Computed values

ZrNb3 (Fm-3m, cubic) by r2SCAN -> density 8.07 g/cm³, energy above competing phases 94 meV/atom, cohesive energy 6.15 eV/atom, states at Fermi level 1.74 per eV per atom
TiTaSe4 (P2/m, monoclinic) by r²SCAN+D4 -> density 6.71 g/cm³, energy above competing phases 3 meV/atom, states at Fermi level 0.38 per eV per atom
K4AgGaS4 (I222, orthorhombic) by r2SCAN -> density 2.79 g/cm³, energy above competing phases 21 meV/atom, cohesive energy 3.24 eV/atom
BaTaO2N (P4mm) by r2SCAN -> density 8.48 g/cm³, energy above competing phases 48 meV/atom, cohesive energy 6.70 eV/atom
CsRb2 (I4/mmm) by r2SCAN -> density 1.62 g/cm³, cohesive energy 0.73 eV/atom
CsCuO (Cmcm) by r2SCAN -> density 4.51 g/cm³, energy above competing phases -59 meV/atom, cohesive energy 3.54 eV/atom
InBr (Fm-3m) by r²SCAN+rVV10 -> density 4.60 g/cm³, energy above competing phases 76 meV/atom, cohesive energy 2.73 eV/atom [experiment: InBr (orthorhombic, Cmcm): density = 4.96 g/cm³]
Cs3PdClF4 (P2/m, monoclinic) by r²SCAN+rVV10 -> density 3.74 g/cm³, cohesive energy 3.62 eV/atom
Li2BeSi (F-43m, cubic) by r2SCAN -> density 1.80 g/cm³, energy above competing phases 48 meV/atom, cohesive energy 3.08 eV/atom
Bi2SnTe2 (I4/mmm, tetragonal) by r2SCAN -> density 7.88 g/cm³, energy above competing phases 109 meV/atom, cohesive energy 2.56 eV/atom, states at Fermi level 0.56 per eV per atom
Ca5Zn4Ga (P4/mmm, tetragonal) by r2SCAN -> density 3.62 g/cm³, energy above competing phases 41 meV/atom, cohesive energy 2.19 eV/atom, states at Fermi level 0.57 per eV per atom
Os2TiGe (Fm-3m, cubic) by r2SCAN -> density 14.77 g/cm³, cohesive energy 6.63 eV/atom, states at Fermi level 0.015 per eV per atom
Na4AlGe (P-3m1, trigonal) by r2SCAN -> density 1.56 g/cm³, energy above competing phases 69 meV/atom, states at Fermi level 0.39 per eV per atom
Nb2BeGe (P21/m, monoclinic) by r2SCAN -> density 7.45 g/cm³, energy above competing phases 165 meV/atom, cohesive energy 5.48 eV/atom, states at Fermi level 0.28 per eV per atom
Cu3NbSe2S2 (F-43m, cubic) by r²SCAN+rVV10 -> density 4.97 g/cm³, energy above competing phases 4 meV/atom, cohesive energy 4.47 eV/atom
Li2PtAl (F-43m, cubic) by r2SCAN -> density 7.21 g/cm³, energy above competing phases -18 meV/atom, cohesive energy 3.83 eV/atom, states at Fermi level 0.33 per eV per atom